DFT results

Ir2CoFe (space group I-4m2); r2SCAN + spin-orbit coupling; orbital moment of Fe for c-axis magnetisation: 0.091 μ_B; Fe orbital moment for magnetization along the a axis: 0.092 μ_B; Co orbital moment for magnetization along the a axis: 0.085 μ_B
Ti4NbFe (space group C2/m); r2SCAN + spin-orbit coupling; Fe orbital moment for magnetization along [−0.47 0 1]: 0.019 μ_B; Fe orbital moment for magnetization along the b axis: 0.019 μ_B
CrAg3F6 (space group R-3c); r2SCAN + spin-orbit coupling; orbital moment of Cr for c-axis magnetisation: -0.026 μ_B; Cr orbital moment for magnetization along the a axis: -0.026 μ_B
MnFeGe (space group Pnma); r2SCAN + spin-orbit coupling; orbital moment of Mn for c-axis magnetisation: 0.020 μ_B; orbital moment of Fe for c-axis magnetisation: 0.062 μ_B; Mn orbital moment for magnetization along the a axis: 0.021 μ_B; Fe orbital moment for magnetization along the a axis: 0.052 μ_B
Al2PtCoFe2Ti2 (space group P-4m2); r2SCAN + spin-orbit coupling; Co orbital magnetic moment (spin quantization axis along [110]): 0.036 μ_B; Pt orbital magnetic moment (spin quantization axis along [110]): 0.011 μ_B; orbital moment of Co for c-axis magnetisation: 0.034 μ_B; orbital moment of Pt for c-axis magnetisation: 0.011 μ_B
Mn2MgI6 (space group C2/m); r2SCAN + spin-orbit coupling; Mn orbital magnetic moment (spin quantization axis along [3 0 −1]): 0.026 μ_B; Mn orbital moment for magnetization along the b axis: 0.026 μ_B
Al2FeSc8 (space group C2/m); r2SCAN + spin-orbit coupling; Fe orbital moment for magnetization along [−0.10 0 1]: 0.035 μ_B; Fe orbital moment for magnetization along the b axis: 0.033 μ_B
Ni2CoSi (space group P21/m); r2SCAN + spin-orbit coupling; Co orbital moment for magnetization along [−0.61 0 1]: 0.040 μ_B
GaRu3Mn2 (space group Cmmm); r2SCAN + spin-orbit coupling; orbital moment of Mn for c-axis magnetisation: 0.028 μ_B; Mn orbital moment for magnetization along the a axis: 0.027 μ_B
CuRh6Mn (space group P4/mmm); r2SCAN + spin-orbit coupling; orbital moment of Mn for c-axis magnetisation: 0.028 μ_B; Mn orbital moment for magnetization along the a axis: 0.030 μ_B
FeLuBa2O6 (space group Fm-3m); r2SCAN + spin-orbit coupling; Fe orbital magnetic moment (spin quantization axis along [1 1 −1]): -0.003 μ_B; Fe orbital magnetic moment (spin quantization axis along [1 −1 0]): -0.003 μ_B
PtPd (space group I41/amd); r2SCAN + spin-orbit coupling; orbital moment of Pd for c-axis magnetisation: -0.004 μ_B; orbital moment of Pt for c-axis magnetisation: 0.152 μ_B; Pd orbital moment for magnetization along the a axis: -0.013 μ_B; Pt orbital moment for magnetization along the a axis: 0.170 μ_B
Au3Cu2V (space group P4/mmm); r2SCAN + spin-orbit coupling; orbital moment of V for c-axis magnetisation: -0.003 μ_B; V orbital moment for magnetization along the a axis: 0.007 μ_B
VS2 (space group C2/m); r2SCAN + spin-orbit coupling; V orbital magnetic moment (spin quantization axis along [0 0 1]): -0.018 μ_B
AuPt9Fe2 (space group P4/mmm); r2SCAN + spin-orbit coupling; orbital moment of Fe for c-axis magnetisation: 0.078 μ_B; orbital moment of Au for c-axis magnetisation: 0.005 μ_B; Fe orbital magnetic moment (spin quantization axis along [110]): 0.074 μ_B; Au orbital magnetic moment (spin quantization axis along [110]): -0.001 μ_B
MnRuPdAl (space group F-43m); r2SCAN + spin-orbit coupling; Mn orbital magnetic moment (spin quantization axis along [1 −1 1]): 0.019 μ_B; Al orbital magnetic moment (spin quantization axis along [1 −1 1]): -0.003 μ_B; Mn orbital magnetic moment (spin quantization axis along [110]): 0.019 μ_B